Simulation summary

Q: What does r²SCAN+rVV10 give for a Hf atom (bonded to 4 Cl, and to 2 O of the surface) of intact adsorbed HfCl4 on hydroxylated α-Al2O3(0001), with 5.1 terminal OH and 5.1 bridging OH per nm² (coverage 0.73 per nm²) (remark: a bond of the surface opens)?
A: The length of the shortest hafnium–chlorine bond is 2.36 angstrom, the longest Hf–Cl bond length is 2.45 angstrom, the Hf–O bond length to the surface is 2.29 angstrom and the vertical offset Δz from the highest non-H atom of the pre-adsorption surface is 1.2 angstrom.